Ti2NbC (R-3m) by r²SCAN => wavelength (dip in reflectance) 460 nm, reflectance (dip in reflectance) 45 %
Mg5ZnGa6 (Immm) by r²SCAN => wavelength (dip in reflectance) 690 nm, reflectance (dip in reflectance) 76 %